Computed values

r²SCAN gives the (101) surface plane of Y3Rh2Ag (P4/mmm) (thickness t = 9.7 Å) a workfunction of 3.31 eV.
HSE06 gives a (110) surface slab of Ca5PdAu4 (approx. thickness 8 Å, Li instead of the outermost Au) a workfunction of 3.20 eV.
r2SCAN+D3(BJ) predicts that a two-dimensional (2D) nanosheet of TaMo4Se10 (P1) (2L) has a workfunction of 5.61 eV.
WC predicts that the (11-20) surface of BaPdZnAl (R3m) (4.4 Å film) has a workfunction of 3.11 eV.